DFT results

When rhombohedral beta-CuCNS (ε_[11-20] = +2%, uniaxial) is calculated with r²SCAN+D4, the static dielectric constant ε0 is 5.4.
When ilmenite SnZnO3 (under biaxial strain of +3% in the (0001) plane) is calculated with DFT-PBEsol (remark: doubtful), the static dielectric constant ε0 is 17.6.
We ran DFT-PBEsol on Ba3As6N8O6 (P-3) and found that its static dielectric constant ε0 is 16.1.
We ran DFT-PBEsol on Au2KCs3P2 (Pm) (remark: doubtful) and found that its static dielectric constant ε0 is 15.3.
When Be2Na2AsP (Imma) is calculated with r²SCAN+D3(BJ)-ATM, the static dielectric constant ε0 is 12.0.
We ran N12 on NaPS2 (C2/c) and found that its static dielectric constant ε0 is 61.6.
When AgAlSiTe4 (I-4) is calculated with DFT-PBEsol, the static dielectric constant ε0 is 12.6.
When Al2Ga2Ba2Se7S (Cm) is calculated with DFT-r2SCAN, the static dielectric constant ε0 is 8.7.